With r²SCAN+rVV10, we obtain for Bi17As2 (R3, No. 146) an atomic volume of 34.2 Å³ per atom. Calculations on CaPb5 (Cmmm, No. 65) with r²SCAN yield a bulk modulus B_0 of 42 GPa. With r²SCAN, we obtain for Na2TaNbO4 (P-3m1, No. 164) a Debye sound velocity of 4.35 km/s, a longitudinal sound velocity along the fastest direction of 7.46 km/s, a slowest speed of sound in any crystal direction of 3.41 km/s, a polycrystalline acoustic impedance of 48.6 MRayl and a Cahill's glass limit of the phonon thermal conductivity at 300 K of 1.33 W/(m K). Calculations on Tl2BaSnTe4 (Ama2) with HSE yield a computed direct gap E_g^dir of 1.28 eV and a computed band gap with SOC of 1.10 eV. Calculations on K2Na2Sr2Hg2BiSbAs2 (Pm) with r²SCAN yield a density of 5.49 g/cm3, an energy relative to competing phases of 7 meV per atom and a cohesive energy per atom of 2.32 eV per atom. Calculations on YReC2 (P63/mmc, No. 194) with r²SCAN yield a density of 10.31 g/cm3, an energy relative to competing phases of 188 meV per atom, a cohesive energy per atom of 6.91 eV per atom and a density of states at the Fermi energy of 0.08 per eV per atom. Calculations on alpha-Mg2C3 with r²SCANh (remark: without LO-TO splitting) yield a highest optical phonon frequency at Γ of 1767 cm-1. Calculations on NaSrAlTiO5 (C2, No. 5) with r²SCAN yield a density of 4.00 g/cm3, an energy relative to competing phases of 83 meV per atom and a cohesive energy per atom of 5.90 eV per atom. With r²SCAN, we obtain for CsInSb4 (Pnma) an enthalpy of formation of -0.34 eV per atom. With HSE, we obtain for Tl2PdAs2Se5 (C2/c, No. 15) a computed direct gap E_g^dir of 1.15 eV and a computed band gap with SOC of 0.84 eV. With GGA-PBEsol, we obtain for NaZn4AuSc2O8 (R-3m, No. 166) an atomic volume of 12.2 Å³ per atom. With r²SCAN, we obtain for K6MgCl8 (Fm-3m) an enthalpy of formation of -2.22 eV per atom. Calculations on BeWN2 (P63mc) with HSE yield a computed direct gap E_g^dir of 2.05 eV, a computed band gap with SOC of 1.80 eV, a density of 10.47 g/cm3 and an energy relative to competing phases of -102 meV per atom. Calculations on TiMoB2C (R3m, No. 160) with GGA-PBEsol yield an enthalpy of formation of -0.63 eV per atom. Calculations on LuC (Fm-3m) with r²SCAN yield a density of 10.59 g/cm3, a cohesive energy per atom of 6.18 eV per atom and a density of states at the Fermi energy of 0.66 per eV per atom. Calculations on W2SiS6 (Aem2, No. 39) with TASK yield a computed E_g,dir^TASK − E_g,fund^TASK of 0.18 eV.